Within r²SCAN+rVV10, one Re atom on free-standing monolayer 1H-MoSe2 with a vacancy of one Mo and three of its Se neighbours (cut from the upper face) (where it lands from above, in a periodic sheet of 77 atoms) is found to have a HOMO energy relative to the vacuum level on the atom's side of -5.33 eV and an ε_LUMO relative to E_vac on the atom's side of -4.90 eV. single Re atom on freestanding 1H-WSe₂ monolayer with two adjacent Se vacancies in the top Se layer (adsorption from the upper side, 79 sheet atoms per supercell) was studied in HSE06+rVV10 on r²SCAN+rVV10 geometries, where its HOMO energy relative to the vacuum level on the atom's side equals -5.21 eV and its ε_LUMO relative to E_vac on the atom's side equals -4.04 eV. Within HSE06+rVV10 on r²SCAN+rVV10 geometries, one Zr atom on free-standing pristine monolayer 1T-HfSe2 (where it lands, in a periodic sheet of 48 atoms) is found to have a HOMO energy relative to the vacuum level on the atom's side of -5.06 eV and an ε_LUMO relative to E_vac on the atom's side of -4.36 eV. Within HSE06+rVV10 on r²SCAN+rVV10 geometries, one Cd atom on free-standing monolayer 1T-HfSe2 with two Se vacancies, one in each face and as close as they can be (where it lands, in a periodic sheet of 46 atoms) (remark: the spin state depends on the k-mesh) is found to have a HOMO energy relative to the vacuum level on the atom's side of -4.77 eV and an ε_LUMO relative to E_vac on the atom's side of -4.43 eV.